DFT results

Si11C (P3m1), As substituting for Si (site 4 of 11), 9.09% As | GGA-PBEsol | average DOS within approximately ±0.4 eV of the Fermi level: 0.274 states/eV per atom
HfZrAsP (P-3m1, #164), V_Hf^0 defect, 32-atom cell | r²SCAN | average DOS within approximately ±0.4 eV of the Fermi level: 0.346 states/eV per atom
TaW4N5 (Cm) | BLYP | average DOS within approximately ±0.4 eV of the Fermi level: 0.466 states/eV per atom
HfSb2 (P4/nmm, #129), Sb_Hf^0 defect, 24-atom cell | optB86b-vdW | average DOS within approximately ±0.4 eV of the Fermi level: 0.391 states/eV per atom
Ca6AgGa5 (Cmmm, #65), Ca_i^0 defect, 36-atom cell | EV93 | average DOS within approximately ±0.4 eV of the Fermi level: 0.501 states/eV per atom
WAl12 (Im-3, #204), Sb_W defect, 1 in 4 | r²SCAN+SOC | average DOS within approximately ±0.4 eV of the Fermi level: 0.310 states/eV per atom
Mg5Rh2Pt (Pbam, #55) | HSE06 | average DOS within approximately ±0.4 eV of the Fermi level: 0.314 states/eV per atom
D03-ordered Fe3Al | r²SCAN+rVV10 | average DOS within approximately ±0.4 eV of the Fermi level: 0.760 states/eV per atom | spin polarization around the Fermi energy: -54.87 % | maximum spin magnetic moment on a single atom: 2.648 μ_B; vs measured: ordered moment 2.14 μB (for Fe, Fe I site)
Mo5Sb4 (I4/m, #87) | GGA-PBEsol | average DOS within approximately ±0.4 eV of the Fermi level: 0.633 states/eV per atom
Mg3Y3PtPd2 (P31m), Sn substituting for Mg, 1 in 9 | MS0 | average DOS within approximately ±0.4 eV of the Fermi level: 0.656 states/eV per atom
Zr6NO (R-3, #148) | HSEsol | average DOS within approximately ±0.4 eV of the Fermi level: 0.456 states/eV per atom
ZrTi2N3 (P-3m1), O substituting for N (site 2 of 4), 1 in 24 | HSEsol | average DOS within approximately ±0.4 eV of the Fermi level: 0.308 states/eV per atom
LaAg2Al3 (P6/mmm, #191), Y_La defect, 1 in 9 | HSE06 | average DOS within approximately ±0.4 eV of the Fermi level: 0.226 states/eV per atom
Sn2SiGe3 (Pmm2), P substituting for Ge (next to 2 Ge and 2 Si), 1 in 12 | r²SCAN+SOC | average DOS within approximately ±0.4 eV of the Fermi level: 0.177 states/eV per atom
BaMnRhP2 (I-4m2), Re substituting for Mn, 1 in 5 | OFR2 | average DOS within approximately ±0.4 eV of the Fermi level: 0.546 states/eV per atom
Cu2C3S3 (P-1), Si substituting for C (site 3 of 3), 1 in 12 | GGA-PBEsol | average DOS within approximately ±0.4 eV of the Fermi level: 0.227 states/eV per atom